Computed values

the reaction SiH2I2* → SiHI2* + H* on Si-terminated PtSi(011) (axes b < a < c) precovered with 3.8 CH3 per nm² (1.58 nm² of surface per periodic cell) was studied in RPBE//rev-vdW-DF2 (remark: the reactant is unbound in this method, so this means little), where its forward barrier Ea,fwd, referenced to the adsorbed reactant equals 0.02 eV.
the reaction Si2H6* → SiH3SiH2* + H* on Si-terminated MnP-type RhSi(011) (axes b < a < c) was studied in harmonic transition-state theory on RPBE//rev-vdW-DF2 (remark: further bonds break past the saddle), where its 200 °C forward rate constant, log10(k/s⁻¹) equals 12.8, its 300 °C forward rate constant, log10(k/s⁻¹) equals 12.8, its 400 °C forward rate constant, log10(k/s⁻¹) equals 12.9 and its log10 of the reactive uptake coefficient per gas-surface collision at T = 300 °C equals -5.2.
An ordered monolayer of the silanetriol C11H26O3Si (O-H* + R-Si(OH)3 → O-Si(OH)2R* + H2O, R = undecyl) on 4H-polytype SiC(0001) with every topmost Si atom bearing one OH (areal density 3.49 nm⁻², 2-molecule supercell) was studied in r2SCAN+rVV10 on rev-vdW-DF2 geometries (remark: not checked against measurements; on the hexagonally stacked one of this polytype's two terraces; the silanes aren't cross-linked), where its ΔE_rxn per molecule (vs uncoated surface + gas, negative if favourable) equals -1.29 eV.
The etch step (*CH2)2(*O)SiF + H2O(g) → (*CH2)2SiF(OH) + *OH (H2O breaking the Si-O back bond; CH2 in place of two of the site's O neighbours) on α-cristobalite SiO2(101) with 4.9 single silanols per nm² (1.63 nm² cell) was studied in transition-state theory on RPBE//r2SCAN+rVV10 (remark: r2SCAN+rVV10 missed its lab check on barriers), where its log10 of the forward rate per vacant site (s⁻¹) from the gas at a reactant partial pressure of 1 Torr and 25 °C equals -25.7, its log10 of the forward rate per vacant site (s⁻¹) from the gas at a reactant partial pressure of 1 Torr and 250 °C equals -14.0, its log10 of the forward rate per vacant site (s⁻¹) from the gas at a reactant partial pressure of 1 Torr and 600 °C equals -7.7, its log10 of the rate constant in s⁻¹ for passage from the adsorbed state through the TS at 25 °C equals -20.2, its log10 of the rate constant in s⁻¹ for passage from the adsorbed state through the TS at 250 °C equals -6.6 and its log10 of the rate constant in s⁻¹ for passage from the adsorbed state through the TS at 600 °C equals 0.6.
aqueous [Fe(C3H3O4)(H2O)5]⁺ (octahedral, quintet, ligand bound by 1 carboxyl O, protonated at carboxyl O; ligand, in any protonation state: malonate) was studied in B3LYP-D4/C-PCM with 12 explicit outer waters, where its mean length of the Fe–O bonds to the ligand's carboxyl donors equals 2.085 angstrom, its d_avg(Fe–OH₂) equals 2.181 angstrom, its total number of HBs donated to the outer solvating waters equals 9 and its total number of HBs accepted from the outer solvating waters equals 5.
Within harmonic transition-state theory on RPBE//rev-vdW-DF2, the reaction Al(CH3)2Cl* → Al(CH3)Cl* + CH3* on the Al/Rh termination of RhAl(110) precovered by Cl at 5.9 per nm² (1.01 nm² of surface per periodic cell) (remark: the barrier may be too high, as the path starts above the reactants' lowest state; the layer rearranges into a higher form than its reference, and a lower one may exist; may be too fast, as any rise to the separated fragments isn't counted) is found to have a log10 of the reactive sticking probability at 300 °C, assuming no blocking by the layer of -15.3.
Within harmonic transition-state theory on rev-vdW-DF2, SiFI2(a) → SiFI(a) + I(a) on Ti5Si3(0001)-Si/Ti (remark: this method missed its lab check on barriers; the program warned about an electronic state; the barrier may be far too high, as the path may not begin at the reactant's lowest pose) is found to have a 200 °C forward rate constant, log10(k/s⁻¹) of 6.0, a 300 °C forward rate constant, log10(k/s⁻¹) of 7.1, a 400 °C forward rate constant, log10(k/s⁻¹) of 7.9 and a base-10 logarithm of the per-site reverse rate constant in s⁻¹ at 300 °C and unit coverages of -5.3.
Within RPBE at r2SCAN's lattice, substitutional Zr on the Al site paired with substitutional Be on the Al site in AlN (aluminum nitride) (charge +1, C1 symmetry, atom: the defect's Be, with 3 N as neighbours) is found to have a highest single-atom vibrational wavenumber with all other atoms frozen of 689 1/cm.
substitutional Cl at a Si site of the coincidence interface joining Si-terminated NiSi2(111) to O-terminated alpha-quartz SiO2(0001) (areal solute density 1/0.88 nm⁻², commensurate 7:4 surface cells, θ = 19.1°, ε(SiO2) = 2.4%, 2.4%) was studied in GGA-PBEsol (remark: not checked against measurements; an idealized interface, with no sites tried inside the SiO2; the partner has distorted; the solute relaxes over 1 Å off that site), where its solute binding energy at the most stable site relative to a substitutional site in bulk NiSi2, negative if bound equals -2.75 eV.
A vacancy of O next to interstitial H in HfZrO4 in Pc (on the O site with 2 Hf + 2 Zr neighbours at a mean 2.19 Å, net spin 1 μB at charge 0 and 0 μB at charge -1, in a metastable form at charge 0) was studied in DD-r2SCAN (remark: one charge is never the lowest (negative U); one vibration describes it poorly; the host also self-traps holes; such values missed their lab check), where its emission bandwidth at 0 K for hole capture by a center of charge -1 equals 0.51 eV.
An O atom (bonded to 2 In, 1 Ga and 1 Zn at 1.95 to 2.31 Å) in a-InGaZnO (In:Ga:Zn = 1:2:1) (defect-free quenched configuration #5) was studied in LAK on r2SCAN geometries (remark: such values missed their lab check; a learned potential made the glass), where its ¹⁷O QCC (C_Q) equals 2.05 MHz.
[Te(C3H3O4)(OH)3]⁰(aq) (seesaw, singlet, ligand bound by 1 carboxyl O, protonated at carboxyl O; ligand, in any protonation state: malonate) was studied in ωB97M-V/SMD//B3LYP-D4 with no outer waters, where its IAO charge on Te equals 2.13 e, its net IAO partial charge on the bound malonate equals -0.71 e, its IAO group charge averaged over the hydroxide ligands equals -0.48 e and its intrinsic atomic orbital (IAO) charge of the most positive hydrogen equals 0.419 e.
Within BEEF-vdW on rev-vdW-DF2 geometries, an ordered monolayer of the thiol C10H5F17S (R-SH → RS* + ½ H2, R = 1H,1H,2H,2H-perfluorodecyl) on bare WC(0001), ending in W (areal density 2.28 nm⁻², 1-molecule supercell) (remark: not checked against measurements) is found to have a ΔE_rxn per molecule (vs uncoated surface + gas, negative if favourable) of -2.94 eV and a work function of the surface without the monolayer of 5.09 eV.
An O atom (bonded to 1 In and 2 Ga; 3.43 Å from the defect) at an O vacancy holding one H (charge -1; as H on metal; the missing O was bonded to 2 Ga and 1 Zn; nearest metals Ga at 1.5 Å, Ga at 1.5 Å, Zn at 2.1 Å, Zn at 3.5 Å and Zn at 3.6 Å) in a-InGaZnO (In:Ga:Zn = 1:4:1) was studied in LAK on r2SCAN geometries (remark: such values missed their lab check; a learned potential made the glass; metals trap two of the electrons, and in HSE06 such forms are almost never as stable as charge +1), where its ¹⁷O QCC (C_Q) equals 4.39 MHz.
CHCCHCHCCH2C adsorbed on the Ir (100) facet was studied in rev-vdW-DF2, where its d(C_ads–Ir_surf), shortest equals 1.92 angstrom and its largest C-C bond length inside the adsorbate equals 1.54 angstrom.
Within rev-vdW-DF2//r2SCAN+rVV10, the etch step *Ga + *AsH + HCl(g) + H2O(g) → *Ga-Cl + *AsH-H + H2O(g) (HCl splitting its H-Cl bond over Ga and AsH, with H2O as the proton's relay) on GaAs(110) passivated by one OH on each outermost Ga and one H on each outermost As (simulation cell with a 1.35 nm² cross-section parallel to the surface) (remark: not checked against measurements; other bonds change too; the surface is metastable, as it has a lower form) is found to have an energy of reaction at the most favorable site found, from isolated reactants to desorbed products of -0.10 eV.
the reaction SiH2I2* → SiH2I* + I* on Ni-terminated δ-Ni2Si(100) (axes b < a < c) precovered with 5.7 I per nm² (1.05 nm² of surface per periodic cell) was studied in rev-vdW-DF2 (remark: not checked against measurements; an adsorbed state may be short-lived), where its ΔEr (each adsorbed species calculated separately) equals -0.25 eV.
Diffusion of interstitial Pt in diamond (carbon) (path: the lowest for long-range travel, charge 0) was studied in GGA-PBEsol (remark: a rival form or path lies close; the same calculation in r2SCAN missed its lab check), where its ΔVm (> 0 if the migration barrier rises under compression) equals 1.0 Å³, its strain derivative of the migration barrier for biaxial strain in the (001) plane (tensile positive), minimum over orientations equals -221 meV/%, its strain derivative of the migration barrier for biaxial strain in the (001) plane (tensile positive), maximum over orientations equals 136 meV/%, its lower limit over orientations of the slope of hopping barrier versus tensile strain, uniaxial loading along [110] equals -250 meV/% and its highest change in migration barrier per unit tensile strain over all orientations, uniaxial stress along [110] equals 182 meV/%.
Within PBEsol ΔSCF on r2SCAN+rVV10 geometries, a C atom (bonded to H, N and C; one of 2 alike) of intact adsorbed pyridine on bare (110) face of In0.5Ga0.5As (adsorbed at a surface density of 0.69 × 10¹⁴ per cm²) (remark: its lab check passed, but had no case like this; the alloy is an ordered stand-in; less sure, as electrons probably drifted into a level that the hole pulls down) is found to have a C 1s BE (vs. E_vac of the adsorbate-free surface, one-point calibration to experiment) of 290.84 eV.
Within r²SCAN, Se-substituted AlAs (F-43m, 1.56% Se occupancy on the As site, 3.4×10²⁰ cm⁻³) (regularly spaced neutral dopants, constrained to the pristine r2SCAN cell, no SO coupling) (remark: not checked against measurements) is found to have a calculated band gap of the pristine host of 1.808 eV.
AlH(CH3)_ad on the IrAl(110) facet terminated by both Al and Ir in the presence of 3.9 preadsorbed aluminum atoms per nm² (1.02 nm² of surface per periodic cell) was studied in r2SCAN+rVV10//rev-vdW-DF2 (remark: the same calculation in rev-vdW-DF2 missed its lab check on clean surfaces; an adsorbed state may be short-lived; a bond is so stretched that an adsorbate may be little more than its pieces; the clean surface was searched harder than the layer), where its change in E_ads with respect to the pristine surface (positive = less strongly bound) equals 1.27 eV.
the second transition state in the aqueous cleavage of the Si-O bond of Si(OSiH3)2(O⁻)-OSiH3 (a cluster model of SiO2 in an alkali) by acid hydrolysis with H3O⁺ (3 further explicit waters, etchant at 1 mol/L, associative path; at this point: H transfer) was studied in ωB97M-V/SMD//B3LYP-D4, where its Wiberg bond index of the Si–O bond to the leaving group equals 0.54, its IAO atomic charge at the Si centre equals 1.87 e and its IAO partial charge of the leaving oxygen atom equals -1.01 e.
rutile-structured TiO2 with Ti-site Ce substitution (1 in 16 f.u.) (stress-free, space group Cm, the ideal rutile cell's axes a ≤ b, single domain at 0 K and fixed strain) was studied in r2SCAN+rVV10 with PBEsol's Born charges and ε∞ (remark: this method missed its lab check; the rutile cell can't hold a distortion that may lower it; functionals disagree on how polar it is; seems to include a switch that may be irreversible; the cell is polar, so this may be a frozen ferroelectric's response; undoped rutile TiO2 comes out much too soft), where its effective k value along a over ±1 MV/cm equals 309, its polarization change ΔP along a under 1 MV/cm applied in the dielectrically stiffer sense equals 21.38 μC/cm², its energy storage density (ESD) at 1 MV/cm in the stiffer of the ±a directions equals 7.59 J/cm³, its change in a-axis polarization from 0 to 1 MV/cm for the field polarity with the larger response equals 33.21 μC/cm² and its volumetric energy density on charging to 1 MV cm⁻¹ in the dielectrically softer sense along a equals 7.51 J/cm³.
Within r²SCAN, a Ga atom (bonded to 6 O; 3.80 Å from the defect) at interstitial H (charge -1; as a hydroxyl; nearest metals Ga at 2.3 Å, Ga at 2.5 Å, Ga at 2.5 Å, Ga at 2.6 Å and In at 3.0 Å) in In-Ga-O in the amorphous phase (In:Ga at. ratio 1:2) (remark: such values missed their lab check; a learned potential made the glass; metals trap two of the electrons, and in HSE06 such forms are almost never as stable as charge +1; includes a lasting rearrangement of the glass) is found to have a ⁷¹Ga QCC (C_Q) of -11.0 MHz and a ηQ of 0.45.
Within HSE06, substitutional Ta on the Zr site paired with substitutional C on the O site in monoclinic zirconia in P21/c (charge 0, spin 1/2, on the O site with 4 Zr at a mean 2.21 Å, about C1 symmetry, nucleus: C with 1 Ta at 2.04 Å and 3 Zr at 2.25 to 2.35 Å, part of the defect and with the most spin) (remark: this charge is never the stable one) is found to have a ¹³C Fermi contact term a of 29.5 MHz, a dipolar ¹³C hyperfine coupling constant T (A∥ = a_iso + 2T) of 57.3 MHz, a Voronoi spin population of the atom of 0.692 electrons, a local s-channel spin population (PAW-sphere projection) of 0.016 electrons and a net p-electron spin within the atom's projector augmented-wave sphere of 0.336 electrons.
Within DD-PBE0 on HSE06 geometries, a Si monovacancy paired with substitutional Sn on the Ge site in zinc blende SiGe (an ordered alloy, charge 0, spin 1, about C3v symmetry, nucleus: Ge with 4 Si at 2.40 to 2.44 Å, 4.04 Å from the atom with the most spin, mean of 3 alike) (remark: the ground state is unsure; probably depends on the cell's size) is found to have a Voronoi spin population of the atom of 0.019 electrons.
the loss of one H atom from adsorbed CH3CH2OH to the Mo(110) surface, leaving CH3CH2O* and H*, at a C6H6 precoverage of 1.7 per nm² (1.75 nm² of surface per periodic cell) was studied in RPBE//rev-vdW-DF2 (remark: not checked against measurements), where its ΔEr (each adsorbed species calculated separately) equals -1.39 eV.
An O atom (bonded to 2 In and 2 Zn; to 1 In, 1 Ga and 2 Zn without the defect; 3.17 Å from the defect) at an O vacancy with one H 4.2 Å away (charge -1; as H on metal; the missing O was bonded to 2 In and 1 Zn; the metals nearest to the vacant site are In at 1.6 Å, In at 1.8 Å, Zn at 2.2 Å, Zn at 2.6 Å and In at 3.4 Å) in a-InGaZnO4 at a low density of 5.24 g/cm³ was studied in r²SCAN (remark: not checked against measurements; a learned potential made the glass; metals trap two of the electrons, and in HSE06 such forms are almost never as stable as charge +1; without the cell's charged background, about 0.2 eV higher per unit of positive charge; with the core hole its sign may differ), where its initial-state ΔBE(O 1s) vs. the O mean in the defect-free film equals 0.06 eV and its ΔEB(O 1s, initial state) with respect to the same site in the defect-free cell equals 0.33 eV.
the breaking of the Al-O bond in a cluster model of Al2O3, Al(OH)2(H2O)-OAl(OH)2(H2O), on reaction with HCl in the aqueous phase (via initial addition of the incoming ligand to the metal, 1 M etchant as a preformed complex, 3 added explicit waters) was studied in r2SCAN-D4/SMD//B3LYP-D4 (remark: this method missed its lab check; the vibrations don't confirm a saddle; the metal has fewer neighbors than in many solids, so may react far more easily than its film; the metal may hold too few waters; ωB97M-V's barriers on metals are below measured ones; forms with a further bridge, which can be much lower, were left out), where its log10(k_Eyring/s⁻¹) per bond at 25 °C with 1 mol/L pre-associated etchant equals 3.3.
HfO2:(La,H) in the polar Pca2₁ phase, 6.25% cation-site La and 3.12% anion-site H (stress-free, Hf30La2O62H2 SQS supercell, one configuration) was studied in r²SCAN, where its mean strain-clamped static permittivity, electronic plus ionic equals 22.0, its ε11^S (static, a = long axis) equals 19.5, its ε22(0), electronic plus ionic, at fixed strain equals 23.5 and its static dielectric constant along the polar c axis at fixed strain equals 23.0.
Within PBEsol on r2SCAN+rVV10 geometries, a free-standing (010) film of 6 cation layers cut from polar orthorhombic (Pca21) HfO2 (polar axis c, 2×1 cell, bare, doped with 1 La for Hf and 1 interstitial H per 53 Å² cell, dopants in the second cation layer at the face with the higher vacuum level before doping) (remark: the same calculation in r2SCAN+rVV10 missed its lab check) is found to have a relative energy of La at this site vs. the film center (negative if more stable here) of -0.553 eV per La.
polar orthorhombic (Pca21) HfO2 with Gd on 6.25% of the cation sites and compensating vacancies on 1.56% of the O sites ((001) film at +1% biaxial strain, one quasi-random Hf30Gd2O63 cell, uniform polarization reversal through the tetragonal structure) was studied in r2SCAN+rVV10 (remark: not checked against measurements; the tetragonal structure is no minimum here, so the path may pass by others), where its ferroelectric switching barrier equals 73.4 meV per formula unit, its energy difference between the reversed and initial states at fixed dopant positions equals 22.5 meV per formula unit and its Ps along c (ΔP/2) equals 45.9 μC/cm².